DFT results

crystal, space group, system, functional, softest optical mode frequency at q = 0 (negative if unstable) [cm^-1]
Ni2LaMgP2, P-3m1, "-1.5% biaxial strain in the (11-20) plane, other dimensions held", DFT (PBEsol), 126.7